Calculated properties

Formula; System; Method; Shift of the vacuum level from the unmodified surface (against the potential deep in the slab) [eV]
rearranged configuration of clean monoclinic HfO2(001) after F-for-O substitution (5.7 O nm⁻², 2 F per O); 1.05 nm² surface cell; HSE06//r2SCAN+rVV10; 0.75